{"compound": "Sc₂YAlSi₄O₁₄", "space_group": "C2", "method": "r2SCAN meta-GGA", "remark": "doubtful: the cell and its end members may not have kept one structure", "energy of mixing from ScYSi2O7 and ScAlSi2O7 in the C2 structure [meV/atom]": 28.21}